Computed values

| crystal | symmetry | case | functional | remark | result |
|---|---|---|---|---|---|
| Si2N2O | Cmc2_1 | copper-on-silicon substitution, charge -1, spin 1, about C1 symmetry, nucleus: Cu with 1 O at 1.82 Å and 3 N at 1.87 to 1.91 Å, part of the defect and with the most spin | PBEsol on HSE06 geometries | transition-metal guests' couplings missed their lab check; much of the isotropic part may be the PAW potential's error; the orbital term is left out, and may be large | isotropic hyperfine coupling constant a_iso for ⁶³Cu -118 MHz |
| free-standing Hf0.5Zr0.5O2 slab (parent phase: tetragonal P42/nmc, orientation: (110), cation layers: 6) | - | Miller indices referred to a 3.6 × 3.6 × 5.2 Å cell, alternating Hf and Zr planes, 2 HF adsorbed per 26 Å² cell on each surface | r2SCAN+rVV10 | not checked against measurements; it may have no barrier to the lower form; only metastable | surface relaxation of the metal-layer spacing d_1,2 compared with the bulk crystal (first layer outermost, mean of both surfaces) 0.3 %; surface relaxation of the metal-layer spacing d_2,3 compared with the bulk crystal (first layer outermost, mean of both surfaces) -0.2 %; surface relaxation of the metal-layer spacing d_3,4 compared with the bulk crystal (first layer outermost, mean of both surfaces) 0.1 % |